At the HSE06 level, Sr2Lu2Cu2Se3S3 (Cm) (+3% [010] uniaxial strain, lateral dimensions fixed) shows a theoretical E_g (direct) of 2.389 eV.
At the HSE06 level, Zn2La2CuAgP4 (Cm) shows a theoretical E_g (direct) of 0.673 eV.
According to HSE06, ordered GaP0.5Sb0.5 (Cm) (same cell size and shape as Ga2AsSb) has a theoretical E_g (direct) of 0.697 eV.
At the DD-r²SCANH+SOC level, MgSnO3 (Cmcm) shows a theoretical E_g (direct) of 5.156 eV.
According to HSE06, Ga3PSb2 (I-4m2) (P = 1.5 GPa) has a theoretical E_g (direct) of 0.956 eV.
At the HSE12+SOC level, In4Ga3Sb2As5 (R3m) shows a theoretical E_g (direct) of 0.156 eV.
According to HSE06, LiSnNO (R3m) (same cell size and shape as LiGeNO) has a theoretical E_g (direct) of 2.944 eV.
At the r²SCANh level, In3Al2P3As2 (Imm2) shows a theoretical E_g (direct) of 1.753 eV.